Calculated properties

cubic MnRuNiAl(110) surface in F-43m, t_film = 6.2 Å
functional: DFT (r2SCAN)
mean distance to the closest neighbouring atom: 2.487 Å
distance between the top and bottom atomic planes of the slab: 4.265 Å
minimum interatomic distance: 2.416 Å